Relaxed structures from a DFT study of CH2CH(CH2)NH adsorbed on Al-terminated NiAl(100)

They can include metastable forms and reference structures, such as a clean host or a free molecule. Learned potentials proposed many of the starting structures, and made any amorphous part.

A slab (Al48C3H6NNi36), relaxed in rev-vdW-DF2 with the first 48 atoms held:
94
Lattice="10.3862 0 0 -3.9947 9.5872 0 0 0 25" pbc="T T F"
Al 1.997 0.4 6
Al 5.992 1.198 6
Al -0.399 1.997 6
Al 3.595 2.796 6
Al 7.59 3.595 6
Al 1.198 4.394 6
Al 5.193 5.193 6
Al -1.198 5.992 6
Al 2.796 6.791 6
Al 6.791 7.59 6
Al 0.399 8.389 6
Al 4.394 9.188 6
Ni 0 0 7.44
Ni 3.995 0.799 7.44
Ni 7.989 1.598 7.44
Ni 1.598 2.397 7.44
Ni 5.593 3.196 7.44
Ni -0.799 3.995 7.44
Ni 3.196 4.794 7.44
Ni 7.19 5.593 7.44
Ni 0.799 6.392 7.44
Ni 4.794 7.19 7.44
Ni -1.598 7.989 7.44
Ni 2.397 8.788 7.44
Al 1.997 0.4 8.881
Al 5.992 1.198 8.881
Al -0.399 1.997 8.881
Al 3.595 2.796 8.881
Al 7.59 3.595 8.881
Al 1.198 4.394 8.881
Al 5.193 5.193 8.881
Al -1.198 5.992 8.881
Al 2.796 6.791 8.881
Al 6.791 7.59 8.881
Al 0.399 8.389 8.881
Al 4.394 9.188 8.881
Ni 0 0 10.321
Ni 3.995 0.799 10.321
Ni 7.989 1.598 10.321
Ni 1.598 2.397 10.321
Ni 5.593 3.196 10.321
Ni -0.799 3.995 10.321
Ni 3.196 4.794 10.321
Ni 7.19 5.593 10.321
Ni 0.799 6.392 10.321
Ni 4.794 7.19 10.321
Ni -1.598 7.989 10.321
Ni 2.397 8.788 10.321
Al 2.021 0.423 11.767
Al 5.993 1.172 11.776
Al -0.371 2.014 11.752
Al 3.606 2.795 11.76
Al 7.615 3.604 11.777
Al 1.164 4.403 11.766
Al 5.198 5.184 11.76
Al -1.215 5.996 11.795
Al 2.775 6.819 11.766
Al 6.778 7.559 11.767
Al 0.39 8.403 11.795
Al 4.39 9.155 11.752
Ni 8.049 1.558 13.122
Ni 3.142 4.83 13.113
Ni 5.616 3.18 13.189
Ni -1.667 8.036 13.215
Ni -3.977 9.575 13.158
Ni 4.027 0.867 13.345
Ni 1.646 2.461 13.261
Ni -0.775 4.004 13.325
Ni 7.14 5.536 13.345
Ni 0.806 6.386 13.297
Ni 4.753 7.121 13.26
Ni 2.398 8.764 13.325
Al 1.975 0.444 14.607
Al 6.086 1.213 14.63
Al -0.387 1.952 14.567
Al 3.631 2.892 14.633
Al 7.612 3.503 14.63
Al 5.118 5.123 14.633
Al -1.233 6.044 14.604
Al 6.742 7.593 14.607
Al 0.339 8.4 14.604
Al 4.441 9.194 14.567
Al 1.194 4.396 14.724
Al 2.793 6.795 14.724
N 4.201 4.124 16.098
H 4.876 3.674 16.729
C 1.744 4.252 16.67
C 3.138 6.343 16.67
C 3.133 4.836 16.936
H 1.703 3.192 16.982
H 4.101 6.788 16.981
H 1.007 4.789 17.294
H 2.36 6.817 17.294
H 3.423 4.643 17.987

A slab (Al48C3H6NNi36), relaxed in rev-vdW-DF2 with the first 48 atoms held:
94
Lattice="10.3862 0 0 -3.9947 9.5872 0 0 0 25" pbc="T T F"
Al 1.997 0.4 6
Al 5.992 1.198 6
Al -0.399 1.997 6
Al 3.595 2.796 6
Al 7.59 3.595 6
Al 1.198 4.394 6
Al 5.193 5.193 6
Al -1.198 5.992 6
Al 2.796 6.791 6
Al 6.791 7.59 6
Al 0.399 8.389 6
Al 4.394 9.188 6
Ni 0 0 7.44
Ni 3.995 0.799 7.44
Ni 7.989 1.598 7.44
Ni 1.598 2.397 7.44
Ni 5.593 3.196 7.44
Ni -0.799 3.995 7.44
Ni 3.196 4.794 7.44
Ni 7.19 5.593 7.44
Ni 0.799 6.392 7.44
Ni 4.794 7.19 7.44
Ni -1.598 7.989 7.44
Ni 2.397 8.788 7.44
Al 1.997 0.4 8.881
Al 5.992 1.198 8.881
Al -0.399 1.997 8.881
Al 3.595 2.796 8.881
Al 7.59 3.595 8.881
Al 1.198 4.394 8.881
Al 5.193 5.193 8.881
Al -1.198 5.992 8.881
Al 2.796 6.791 8.881
Al 6.791 7.59 8.881
Al 0.399 8.389 8.881
Al 4.394 9.188 8.881
Ni 0 0 10.321
Ni 3.995 0.799 10.321
Ni 7.989 1.598 10.321
Ni 1.598 2.397 10.321
Ni 5.593 3.196 10.321
Ni -0.799 3.995 10.321
Ni 3.196 4.794 10.321
Ni 7.19 5.593 10.321
Ni 0.799 6.392 10.321
Ni 4.794 7.19 10.321
Ni -1.598 7.989 10.321
Ni 2.397 8.788 10.321
Al 1.182 4.396 11.739
Al 2.009 0.391 11.765
Al 6.017 1.208 11.8
Al -0.41 2.002 11.783
Al 3.597 2.792 11.768
Al 7.562 3.57 11.795
Al 5.189 5.167 11.755
Al -1.206 5.986 11.775
Al 2.792 6.778 11.751
Al 6.801 7.606 11.758
Al 0.406 8.416 11.764
Al 4.412 9.209 11.766
Ni 4.789 7.168 13.148
Ni 1.599 2.379 13.195
Ni 3.19 4.753 13.231
Ni 7.152 5.598 13.186
Ni 0.79 6.439 13.198
Ni 2.474 8.754 13.221
Ni 0.041 0.054 13.258
Ni 3.983 0.855 13.275
Ni -0.847 3.96 13.28
Ni -1.579 7.999 13.285
Ni 8.083 1.596 13.385
Ni 5.484 3.183 13.352
Al 1.167 4.451 14.476
Al 6.019 1.159 14.601
Al 7.527 3.622 14.617
Al 5.175 5.231 14.605
Al -1.225 5.99 14.609
Al 2.814 6.757 14.599
Al 6.759 7.575 14.566
Al 0.46 8.412 14.582
Al 4.455 9.13 14.605
Al 2.036 0.34 14.673
Al -0.293 2.043 14.814
Al 3.479 2.809 14.788
N 2.041 0.447 16.5
C 2.858 2.751 16.724
C 0.29 2.216 16.762
C 1.738 1.753 17.101
H 0.112 3.243 17.137
H 2.579 3.771 17.051
H -2.323 9.257 17.051
H -0.408 1.573 17.332
H 3.758 2.485 17.309
H 1.779 1.633 18.203
